DFT results

bare TiN(100), ordered monolayer of the phosphonic acid C6H7O3P (R-PO(OH)2 → RPO3* + H2, R = phenyl), 4.48 molecules per nm², 2 per cell
functional: rev-vdW-DF2
remark: this kind of calculation missed its lab check
SAM thickness (uncoated surface's top atom to molecules' top atom, H atoms excluded): 7.1 angstrom

bare monoclinic ZrO2(-111), ordered monolayer of the amine C8H19N (R-NH2 → RNH2*, R = octyl), 4.51 molecules per nm², 2 per cell
functional: rev-vdW-DF2
remark: this kind of calculation missed its lab check
SAM thickness (uncoated surface's top atom to molecules' top atom, H atoms excluded): 9.8 angstrom

clean α-Al2O3(0001) surface, ordered monolayer of the thiol C6H6S (R-SH → RS* + H*, R = phenyl, H* on a surface anion), areal density 2.56 nm⁻², 1-molecule supercell
functional: rev-vdW-DF2
remark: this kind of calculation missed its lab check
SAM thickness (uncoated surface's top atom to molecules' top atom, H atoms excluded): 4.0 angstrom

bare Cu(100), ordered monolayer of the carboxylic acid C5H10O2 (R-COOH → RCOO* + ½ H2, R = butyl), 3.94 molecules per nm², 1 per cell
functional: rev-vdW-DF2
remark: this kind of calculation missed its lab check
SAM thickness (uncoated surface's top atom to molecules' top atom, H atoms excluded): 5.4 angstrom

bare Ir(111), ordered monolayer of the thiol C18H38S (R-SH → RS* + ½ H2, R = octadecyl), 3.93 molecules per nm², 1 per cell
functional: rev-vdW-DF2
remark: this kind of calculation missed its lab check
SAM thickness (uncoated surface's top atom to molecules' top atom, H atoms excluded): 17.7 angstrom

bare monoclinic WO3(001), ordered monolayer of the carboxylic acid C3H6O2 (R-COOH → RCOO* + H*, R = ethyl, H* on a surface anion), 1.84 molecules per nm², 1 per cell
functional: rev-vdW-DF2
remark: this kind of calculation missed its lab check; protons moved, so the layer isn't quite the equation's product
SAM thickness (uncoated surface's top atom to molecules' top atom, H atoms excluded): 1.8 angstrom

β-Si3N4(0001) (6.0 OH/nm², 6.0 NH/nm²), ordered monolayer of the silanetriol C11H26O4Si (O-H* + R-Si(OH)3 → O-Si(OH)2R* + H2O, R = 11-hydroxyundecyl), areal density 2 nm⁻², 1-molecule supercell
functional: rev-vdW-DF2
remark: this kind of calculation missed its lab check; the silanes aren't cross-linked
SAM thickness (uncoated surface's top atom to molecules' top atom, H atoms excluded): 7.1 angstrom

bare monoclinic HfO2(-111), ordered monolayer of the carboxylic acid C13H10O2 (R-COOH → RCOO* + H*, R = biphenyl-4-yl, H* on a surface anion), 2.29 molecules per nm², 1 per cell
functional: rev-vdW-DF2
remark: this kind of calculation missed its lab check
SAM thickness (uncoated surface's top atom to molecules' top atom, H atoms excluded): 6.2 angstrom

clean W(110), ordered monolayer of the phosphonic acid C8H19O3P (R-PO(OH)2 → RPO3H* + ½ H2, R = octyl), areal density 3.54 nm⁻², 1-molecule supercell
functional: rev-vdW-DF2
remark: this kind of calculation missed its lab check
SAM thickness (uncoated surface's top atom to molecules' top atom, H atoms excluded): 9.7 angstrom

clean Mo(110), ordered monolayer of the thiol C11H22S (R-SH → RS* + ½ H2, R = undec-10-enyl), areal density 4.77 nm⁻², 1-molecule supercell
functional: rev-vdW-DF2
remark: this kind of calculation missed its lab check
SAM thickness (uncoated surface's top atom to molecules' top atom, H atoms excluded): 13.8 angstrom

(101) surface of α-cristobalite SiO2 with a single-silanol density of 4.9 nm⁻², ordered monolayer of the silanetriol C11H26O3Si (O-H* + R-Si(OH)3 → O-Si(OH)2R* + H2O, R = undecyl), areal density 2.45 nm⁻², 1-molecule supercell
functional: rev-vdW-DF2
remark: this kind of calculation missed its lab check; the silanes aren't cross-linked
SAM thickness (uncoated surface's top atom to molecules' top atom, H atoms excluded): 7.5 angstrom

clean anatase TiO2(101) surface, ordered monolayer of the thiol C12H26S (R-SH → RS* + H*, R = dodecyl, H* on a surface anion), areal density 3.45 nm⁻², 2-molecule supercell
functional: rev-vdW-DF2
remark: this kind of calculation missed its lab check; protons moved, so the layer isn't quite the equation's product
SAM thickness (uncoated surface's top atom to molecules' top atom, H atoms excluded): 11.1 angstrom

H-passivated Si(100)-2×1 surface with H–Si–Si–H dimers, ordered monolayer of the alkene C20H40 (Si-H* + R-CH=CH2 → Si-CH2CH2R*, R = octadecyl), areal density 3.38 nm⁻², 2-molecule supercell
functional: rev-vdW-DF2
remark: this kind of calculation missed its lab check
SAM thickness (uncoated surface's top atom to molecules' top atom, H atoms excluded): 15.2 angstrom

clean Cu2O(111) surface, ordered monolayer of the thiol C11H22S (R-SH → RS* + H*, R = undec-10-enyl, H* on a surface anion), areal density 4.84 nm⁻², 3-molecule supercell
functional: rev-vdW-DF2
remark: this kind of calculation missed its lab check; a non-stoichiometric surface may be more stable; the molecules pull a cation off the surface, and may etch it
SAM thickness (uncoated surface's top atom to molecules' top atom, H atoms excluded): 13.4 angstrom

clean Au(111), ordered monolayer of the thiol C18H38S (R-SH → RS* + ½ H2, R = octadecyl), areal density 3.92 nm⁻², 2-molecule supercell
functional: rev-vdW-DF2
remark: this kind of calculation missed its lab check; without the metal adatoms that real thiolates bind; without the herringbone reconstruction
SAM thickness (uncoated surface's top atom to molecules' top atom, H atoms excluded): 17.5 angstrom

clean Co(0001), ordered monolayer of the thiol C11H24OS (R-SH → RS* + ½ H2, R = 11-hydroxyundecyl), areal density 4.76 nm⁻², 1-molecule supercell
functional: rev-vdW-DF2
remark: this kind of calculation missed its lab check
SAM thickness (uncoated surface's top atom to molecules' top atom, H atoms excluded): 13.8 angstrom